compound, space group, system, method, lowest optical phonon at the zone centre (negative if imaginary) [cm⁻¹]
CuOSSc, R-3m, -, PBEsol, 105.2
AlLaTe₂, Pm, -1.2% [001] uniaxial strain, HSE06, 76.56